Computed values

Crystal & Case & Theory & Remark & Result \\
\hline
CH$_{4}$ on Si(111) whose top Si atoms each carry one CH$_{3}$ & coverage 0.87 × 10¹⁴ cm⁻², molecular state & rev-vdW-DF2//r2SCAN+rVV10 & not checked against measurements & adsorption energy (negative if bound) -0.10 eV \\
Ru(acac)3 adsorbed on Ru(0001) & acac: acetylacetonate & optB88-vdW//rev-vdW-DF2 & the same calculation in rev-vdW-DF2 missed its lab check; an adsorbed state has a lower form, perhaps behind a barrier & adsorption energy (negative if bound) -3.08 eV; formation energy (against Ru(s), CH4(g), H2O(g) and H2(g)) 13.34 eV \\
SiClF$_{3}$ on the mixed nickel/silicon-terminated NiSi (111) surface & - & rev-vdW-DF2 & this method missed its lab check & adsorption energy (negative if bound) -0.28 eV; formation energy (against HF(g), SiH4(g), HCl(g) and H2(g)) -4.92 eV \\
HfCp(NMe2)3 adsorbed on bare anatase TiO2(101) & coverage 0.52 × 10¹⁴ cm⁻², molecular state & HSE06-D3//r2SCAN+rVV10 & not checked against measurements; the gap nearly closes, so it's sensitive to the cell and method & adsorption energy (negative if bound) -1.78 eV \\
Co(Me-amd)2 adsorbed on Al/Co-terminated CoAl(110) & Me-amd: N,N'-dimethylacetamidinate & rev-vdW-DF2 & this method missed its lab check & adsorption energy (negative if bound) -3.69 eV; formation energy (against Co(s), CH4(g), NH3(g) and H2(g)) 6.95 eV \\
N$_{2}$H$_{4}$ adsorption complex on OH-covered amorphous Al$_{2}$O$_{3}$, with 7.2 OH groups/nm² & coverage 0.90 × 10¹⁴ cm⁻², molecular state & ωB97M-V//r2SCAN+rVV10 & not checked against measurements; one small patch, and a learned potential made the glass; the surface is metastable, as it has a lower form & adsorption energy (negative if bound) -1.49 eV \\
PF$_{3}$ adsorbate on NiSi$_{2}$(111), Si-terminated & - & rev-vdW-DF2 & this method missed its lab check & adsorption energy (negative if bound) -0.30 eV; formation energy (against HF(g), PH3(g) and H2(g)) -1.71 eV \\
acetylacetone enol adsorbed on a bare Pd(111) slab & coverage 0.95 × 10¹⁴ cm⁻², molecular state & vdW-DF2 & the same calculation in r2SCAN+rVV10 missed its lab check & adsorption energy (negative if bound) -0.68 eV \\
N$_{2}$H$_{4}$ on Br-precovered Mo(110) (3.6 Br/nm²) & slab area 1.12 × 10⁻¹⁴ cm² per cell & rev-vdW-DF2 & this method missed its lab check on clean surfaces & adsorption energy (negative if bound) -1.74 eV; change in adsorption energy from the clean surface (positive if weaker) -0.01 eV \\
Al(CH$_{3}$CH(CH$_{2}$)CH$_{3}$)2Br/Al$_{3}$Ta(110) (Al-terminated) & - & RPBE//rev-vdW-DF2 & the same calculation in rev-vdW-DF2 missed its lab check; some starts fell apart, so it may be short-lived & adsorption energy (negative if bound) -0.20 eV; formation energy (against Al(s), HBr(g), CH4(g) and H2(g)) 5.04 eV \\
CF4 adsorbed on TiN(111), with a full layer of O in the places of the next N, and H on one O in three & coverage 1.08 per nm², intact & vdW-DF2 & not checked against measurements; an idealized termination & adsorption energy (negative if bound) -0.26 eV \\
MeOH adsorbed on a free monolayer of h-BN & coverage 0.74 × 10¹⁴ cm⁻², molecular state & rev-vdW-DF2//r2SCAN+rVV10 & not checked against measurements & adsorption energy (negative if bound) -0.20 eV \\